Simulation summary

| Formula | Space group | Case | Functional | Remark | Result |
|---|---|---|---|---|---|
| hafnium silicate (HfSiO4) | I41/amd | complex of a H interstitial and Y replacing Hf (H_i–Y_Hf), charge 0, C1 symmetry, local vibrational mode: the 3rd highest of 4, in a phonon gap | DFT-r2SCAN | its lab check passed, but had no case like this | harmonic vibrational frequency 834 1/cm; harmonic wavenumber after ¹⁶O → ¹⁸O isotopic substitution of one oxygen atom 0.99 Å from the defect's hydrogen 817 1/cm |
| ferroelectric orthorhombic hafnia | - | H interstitial (H_i), charge -1, C1 symmetry, local vibrational mode: the highest of 3 | HSE06 at r²SCAN's lattice | - | harmonic frequency calculated in the 96-atom host supercell with one k-point 1589 1/cm |
| 4H-silicon carbide | - | complex of interstitial C and P replacing C (C_i–P_C), 4H polytype, charge -1, C1 symmetry, local vibrational mode: the 2nd highest of 2 | PBEsol at r²SCAN's lattice | - | harmonic vibrational frequency 995 1/cm |
| (0001)-oriented β-Si3N4 with 6.0 NH2 and 6.0 NH surface species per nm² | - | band of the scissor of NH2 bonded to two Si (one mode per cell) at the reacting site after the step N-H* + MoF6 → N-MoF5* + HF, 1.5 nm² cell | r²SCAN+rVV10 | such values missed their lab check in r2SCAN+rVV10; the product may have lower forms | harmonic frequency 1584 1/cm; harmonic frequency with H replaced by D 1152 1/cm |
| zinc-blende SiGe | F-43m | interstitial Si, an ordered alloy, charge +2, Td symmetry, local vibrational mode: the 2nd highest of 2 found about its light atoms, mostly of atoms other than the defect's Si, 3-fold degenerate, in a phonon gap | DFT-r2SCAN | its lab check passed, but had no case like this; further local modes may be missing | harmonic vibrational frequency 330 1/cm; harmonic frequency calculated in the 64-atom host supercell with one k-point 332 1/cm; harmonic frequency with the defect's ²⁸Si replaced by ³⁰Si 330 1/cm |
| gallium nitride (GaN) | - | complex of a H interstitial and Sn replacing Ga (H_i–Sn_Ga), charge 0, Cs symmetry, local vibrational mode: the highest of 3, mainly a stretch of Sn-H | DFT-r2SCAN | - | harmonic vibrational frequency 1717 1/cm; harmonic frequency calculated in the 72-atom host supercell with one k-point 1713 1/cm; harmonic wavenumber with deuterium substituted for the hydrogen atom of the defect 1227 1/cm |
| hydroxylated (0001) surface of α-Al2O3 at a bridging OH coverage of 15.3 nm⁻² | - | loss peak (mostly the O-H stretch of hydrogen-bonded OH bonded to two Al and Hf; the higher in wavenumber of 2 such) in the infrared difference spectrum (after less before, reacting groups only, field normal to the surface, 20 cm-1 line width) of the step O-HfCl3* + H2O → O-HfCl2(OH)* + HCl (earlier: HfCl4 binds at O-H and loses Cl as HCl), 1.4 nm² cell | r²SCAN+rVV10 | such values missed their lab check in r2SCAN+rVV10; the product may have lower forms | harmonic frequency 3402 1/cm |
| α-quartz SiO2 | P3221 | C on Si's site next to a vacancy of Si, charge 0, C1 symmetry, local vibrational mode: the 3rd highest of 5, in a phonon gap | RPBE at r²SCAN's lattice | its lab check passed, but had no case like this; may depend on the cell's size and k-points | harmonic vibrational frequency 898 1/cm |
| hexagonal lanthana | - | Al replacing La (Al_La), charge 0, C3 but nearly C3v symmetry, local vibrational mode: the highest of 3, 2-fold degenerate | PBEsol at r²SCAN's lattice | its lab check passed, but had no case like this | harmonic vibrational frequency 652 1/cm |
| AlN(10-10) passivated with one NH2 group on every outermost Al and one H atom on every outermost N | - | band of the C-C stretch of CH3 bonded to C (mixed with the rock of CH3 bonded to C; one mode per cell) at the reacting site after the step N-H* + Hf(NEtMe)4 → N-Hf(NEtMe)3* + HNEtMe, 0.9 nm² cell | DFT-PBEsol | the product may have lower forms | harmonic frequency 1033 1/cm |
| magnesium oxide (MgO) | - | complex of a H interstitial and B replacing Mg (H_i–B_Mg), charge 0, C3v symmetry, local vibrational mode: the 2nd highest of 4, a bend or wag of H across its bond to B, 2-fold degenerate | DFT-r2SCAN | - | harmonic vibrational frequency 1217 1/cm; harmonic wavenumber with deuterium substituted for the hydrogen atom of the defect 896 1/cm |
| (2×1)-reconstructed Ge(100) surface with each dimer atom capped by a single H | - | band of the rock of CH3 bonded to N (the 3rd highest in wavenumber of 3 such; 6 modes per cell) at the reacting site after the step Ge-H* + Hf(NMe2)4 → Ge-Hf(NMe2)3* + HNMe2, 1.3 nm² cell | DFT-PBEsol | the product may have lower forms | harmonic vibrational frequency (intensity-weighted average) 1038 1/cm |